Computed values

| Crystal | Symmetry | Case | Functional | Remark | Result |
|---|---|---|---|---|---|
| trigonal Nb2N | P-31m | Mn hopping between interstitial positions | DFT-r2SCAN | - | Bader charge of Mn in the lowest-energy configuration -1.01 e; local magnetic moment on Mn in the most stable configuration 0 μB; relaxation volume Ω_rel of the lowest-energy state 14.2 Å^3; nearest manganese-nitrogen separation in the lowest-energy state 2.15 Å; nearest manganese-niobium separation in the lowest-energy state 2.33 Å |
| interstitially incorporated Mn in amorphous HfO2 | - | net charge +1, mean of per-cell minimum-energy sites | DFT-r2SCAN | a learned potential made the glass; an electronic state is unsure; charge or spin leaves the guest in some cells | QB(Mn) 1.21 e; net magnetic moment (spin) 4 μB |
| an extra Mn atom in fluorosilicate glass (SiOF) with 7% F | - | charge 0, mean over cells | DFT-r2SCAN | the glass is a bond-switching model | Mn Bader charge, initial configuration of migration 1.25 e; M_tot at the migration IS 5 μB; distance from Mn to its nearest atom at the start of migration 1.84 Å; elastic strain energy of the glass network at the start of migration 7.61 eV |
| cubic Mo3Si | Pm-3n | Mn hopping between interstitial positions | DFT-r2SCAN | - | Bader charge of Mn in the lowest-energy configuration -0.37 e; local magnetic moment on Mn in the most stable configuration 0 μB; relaxation volume Ω_rel of the lowest-energy state 17.3 Å^3; nearest manganese-molybdenum separation in the lowest-energy state 2.18 Å; nearest manganese-silicon separation in the lowest-energy state 2.27 Å |
| NbB2 | P6/mmm | Mn migration by the vacancy mechanism, on Nb's site, paired with a vacancy of Nb | DFT-r2SCAN | - | QTAIM (Bader) net atomic charge of Mn at the saddle point 0.75 e; transition-state manganese magnetic moment 2.85 μB; relaxation volume at the saddle point 0.0 Å^3; shortest Mn-B interatomic distance at the saddle point 2.20 Å; shortest Mn-Nb interatomic distance at the saddle point 2.52 Å |
| Mo3Al | Pm-3n | Mn on Al's site | DFT-r2SCAN | - | net Bader charge of manganese 0.18 e; local magnetic moment on Mn 3.34 μB; defect relaxation volume 0.2 Å^3; minimum Mn-Mo distance 2.76 Å |
| orthorhombic Mo2C | Pbcn | Mn diffusing by the vacancy mechanism, substituting for Mo, with an Mo vacancy partner, cell setting a < c < b | DFT-r2SCAN | - | QTAIM (Bader) net atomic charge of Mn at the saddle point 0.84 e; transition-state manganese magnetic moment 3.21 μB; relaxation volume at the saddle point -3.7 Å^3; shortest Mn-C interatomic distance at the saddle point 2.03 Å |